{"formula": "CuMgMo2N3 (copper magnesium molybdenum nitride)", "sg": "#187", "xc": "DFT (r2SCAN)", "remark": "the magnetic order is undecided", "net moment [μB per atom]": 0.07}
{"formula": "Rh4FeCuLi2O9", "sg": "#187", "xc": "r2SCAN+U", "calculated band gap [eV]": 0.53}
{"formula": "intermetallic MnCoAl2", "sg": "#139", "xc": "DFT (r2SCAN)", "volume [Å³ per atom]": 12.5}
{"formula": "LiTlBr4 (lithium thallium bromide)", "sg": "#14", "case": "(10-2) slab", "xc": "r2SCAN+rVV10", "surface energy [J/m²]": 0.16}
{"formula": "FeGe2", "sg": "Pmmm", "xc": "DFT (r2SCAN)", "volume [Å³ per atom]": 15.3}
{"formula": "HfMoO5 (hafnium molybdenum oxide)", "sg": "#14", "xc": "r2SCAN+rVV10", "density [g/cm³]": 6.96, "energy above competing phases [meV/atom]": 44, "cohesive energy [eV/atom]": 6.66}
{"formula": "CuZn2AlTe4 (copper zinc aluminum telluride)", "sg": "#121", "xc": "the RPA on formation and cohesion (on r2SCAN's orbitals)", "formation energy by the RPA [eV per atom]": -0.56, "cohesive energy by the RPA [eV per atom]": 2.75}
{"formula": "La2YRhO6 (lanthanum yttrium rhodium oxide)", "sg": "#148", "xc": "DFT (r2SCAN)", "volume [Å³ per atom]": 13.8}